BaPtCuSb2 [P4/nmm, #129] | DFT (r2SCAN) | electrons per atom (filled shells, Sb 5s): 1.7 | band centre from the Fermi level (filled shells, Sb 5s): -9.53 eV | electrons per atom (filled shells, Sb 5p): 3.9 | band centre from the Fermi level (filled shells, Sb 5p): -3.19 eV
Ti6BeSb2 [P-62m, #189] | DFT (r2SCAN) | electrons per atom (filled shells, Ti 3d): 2.9 | band centre from the Fermi level (filled shells, Ti 3d): -1.28 eV | electrons per atom (filled shells, Sb 5s): 1.5 | band centre from the Fermi level (filled shells, Sb 5s): -10.39 eV | electrons per atom (filled shells, Sb 5p): 3.8 | band centre from the Fermi level (filled shells, Sb 5p): -3.74 eV
Y5Ru2Sb [I4/mcm] | DFT (r2SCAN) | electrons per atom (filled shells, Y 4d): 2.0 | band centre from the Fermi level (filled shells, Y 4d): -1.91 eV | electrons per atom (filled shells, Ru 4d): 7.5 | band centre from the Fermi level (filled shells, Ru 4d): -1.85 eV | electrons per atom (filled shells, Sb 5s): 1.5 | band centre from the Fermi level (filled shells, Sb 5s): -9.84 eV
Ca3Pd4Bi2As2 [P-3m1] | DFT (r2SCAN) | electrons per atom (filled shells, Pd 4d): 9.5 | band centre from the Fermi level (filled shells, Pd 4d): -2.94 eV | electrons per atom (filled shells, Bi 6s): 1.8 | band centre from the Fermi level (filled shells, Bi 6s): -11.27 eV | electrons per atom (filled shells, Bi 6p): 3.3 | band centre from the Fermi level (filled shells, Bi 6p): -3.25 eV
La3OsCl3 [P21/m] | r2SCAN+rVV10 | electrons per atom (filled shells, La 5d): 1.9 | band centre from the Fermi level (filled shells, La 5d): -2.83 eV | electrons per atom (filled shells, La 4f): 0.2 | band centre from the Fermi level (filled shells, La 4f): -2.50 eV | electrons per atom (filled shells, Os 5d): 7.0 | band centre from the Fermi level (filled shells, Os 5d): -2.27 eV
BaAgAuSe2 [Cmme, #67] | r2SCAN+rVV10 | electrons per atom (filled shells, Se 4p): 5.1 | band centre from the valence band top (filled shells, Se 4p): -3.03 eV
La6FeNiIn2 [I4mm] | DFT (r2SCAN) | electrons per atom (filled shells, La 5d): 2.2 | band centre from the Fermi level (filled shells, La 5d): -1.66 eV | electrons per atom (filled shells, La 4f): 0.2 | band centre from the Fermi level (filled shells, La 4f): -1.38 eV | electrons per atom (filled shells, Fe 3d): 7.0 | band centre from the Fermi level (filled shells, Fe 3d): -1.96 eV
K2ZnHfO4 [I-4] | DFT (r2SCAN) | electrons per atom (filled shells, K 3p): 6.0 | band centre from the valence band top (filled shells, K 3p): -12.22 eV | electrons per atom (filled shells, Zn 3d): 10 | band centre from the valence band top (filled shells, Zn 3d): -3.98 eV | electrons per atom (filled shells, Hf 5d): 1.9 | band centre from the valence band top (filled shells, Hf 5d): -2.18 eV